Simulation summary

compound & space group & method & shear modulus of elasticity [GPa] & tensile modulus [GPa] \\
\hline
YWO4 (yttrium tungsten oxide) & P-1 & r2SCAN & 57 & 143 \\
RbNi6In3Sb2 & P-3m1 & PBEsol & 21 & 53 \\